Simulation summary

compound & system & theory & remark & heat of solution relative to bulk Mn [eV] & insertion energy relative to an isolated Mn atom [eV] \\
\hline
extra Mn atom in organosilicate glass (SiCOH) with CH$_{2}$ as a quarter of its bridges & q = 0, average of the lowest-energy sites of the cells & r²SCAN & not checked against measurements; the glass is a bond-switching model & 1.97 & -1.25 \\